Simulation summary

[DFT-PBEsol] monoclinic ordered In0.25Ga0.75P (Pm, no. 6): cell volume per atom = 21.3 A^3/atom
[WC] tetragonal NiBaPF (P4/nmm, no. 129): computed band gap = 0.00 eV
[DFT-r2SCAN] trigonal Mn3VGe2C2 (P3m1, no. 156): ρ_calc = 7.057 g/cc, average nearest-neighbour interatomic distance = 2.145 Å, cell length a = 2.981 Å, cell parameter along the c axis = 11.78 Å, average nearest-neighbor distance at the 12-coordinate Ge site = 2.776 Å
[SevenNet-0 (machine-learned potential)] Al3GaS4Te2 (Cm): cell volume per atom = 25.9 A^3/atom
[r2SCAN+rVV10] In2SnSTe2 (P3m1): electronic DOS in a window of about ±0.2 eV centered on the Fermi energy = 0.263 states/eV per atom
[DFT-r2SCAN] tetragonal Nb2HfYGe2 (P4mm, no. 99): c-axis resistivity scaling figure of merit (ρ0λ) = 18.78 10⁻¹⁶ Ω m²
[DFT-r2SCAN] NiAs-type BaO, +1.2% uniaxial strain parallel to [1-100]: lowest zone-centre optic mode frequency (negative when imaginary) = 78.50 cm-1, orientationally averaged electronic relative permittivity εr,∞ = 4.174, n_avg (long-wavelength limit, mean over directions) = 2.043; vs experiment: unstrained BaO (Fm-3m): refractive index = 1.98 (at 589 nm, made by fusion); unstrained BaO (rocksalt, Fm-3m): electronic permittivity = 3.83
[N12] SrUO4 (R-3m) (remark: without LO-TO splitting): highest optical phonon frequency at Γ = 704 cm-1